## amorphous InGaZnO₄, In atom (bonded to 5 O at 2.05 to 2.18 Å), defect-free, quenched sample 1
HSE06 on r2SCAN geometries results
remark: such values missed their lab check, which had only other elements; a learned potential made the glass
¹¹⁵In nuclear quadrupole coupling constant (C_Q): 248 MHz

## methylated amorphous SiO2 (a model of SiOCH), with 2.8 Si-CH3 and 1.4 OH per nm², (ethylcyclopentadienyl)(pyrrolyl)ruthenium adsorbed, 1.45 nm² cell
rev-vdW-DF2//r2SCAN+rVV10 results
remark: not checked against measurements; one patch of a glass that a learned potential made; the slab may have a lower form
molecular E_ads, negative for exothermic adsorption: -1.01 eV

## Cu diffusion in bulk hcp Ru
DFT-r2SCAN results
remark: this method missed its lab check
relative energy of substitutional Cu, referenced to the most stable Cu state there: 0.00 eV
substitutional copper–ruthenium vacancy pair energy relative to the most stable copper state there: 2.62 eV

## monoclinic HfO2 [P21/c], W on Hf's site, charge +1, spin 1/2, about C1 symmetry, nucleus: O with 1 W at 2.08 Å and 3 Hf at 2.19 to 2.31 Å, 2.08 Å from the atom with the most spin, mean of 2 alike
r2SCAN on HSE06 geometries results
remark: in a test radical the isotropic part was over 25% off the all-electron value
¹⁷O isotropic hyperfine coupling constant: -3.68 MHz
¹⁷O anisotropic hfi parameter (A∥ − a)/2: -5.63 MHz

## Si(110), with one H on each top Si atom, O atom (in ClMoO2; bonded to Mo; one of 2 alike) of the adsorbed product of the step Si-H* + MoO2Cl2 → Si-MoO2Cl* + HCl, coverage 0.80 per nm²
r2SCAN ΔSCF on r2SCAN+rVV10 geometries results
remark: not checked against measurements; the product may have lower forms
initial-state term of ΔEB(O 1s) relative to O attached to Mo in MoO₂Cl₂ gas: -0.76 eV

## the reaction MoO2(C2H5)Br* → MoO2(C2H4)Br* + H* on Mo(110)
harmonic transition-state theory on RPBE//rev-vdW-DF2 results
log10 k_fwd (s⁻¹) at 200 °C: 5.1
log10 k_fwd (s⁻¹) at 300 °C: 6.4
log10 k_fwd (s⁻¹) at 400 °C: 7.3
log10 of the site-normalized backward rate constant in s⁻¹ at unit coverages, 300 °C: 3.1

## In-Ga-O in the amorphous phase (In:Ga at. ratio 1:1), O atom (bonded to 4 In; 3.21 Å from the defect) at interstitial H (charge -1; as H on metal; nearest metals Ga at 1.7 Å, Ga at 2.2 Å, In at 2.3 Å, In at 2.9 Å and Ga at 3.1 Å)
DFT-r2SCAN results
remark: not checked against measurements; a learned potential made the glass; usually not the lowest form at this charge; includes a lasting rearrangement of the glass; without the cell's charged background, about 0.2 eV higher per unit of positive charge; with the core hole its sign may differ
ΔEB(O 1s, initial state) with respect to the pristine-film O average: 0.28 eV
defect-induced initial-state shift in the O 1s binding energy of the same atom: -0.07 eV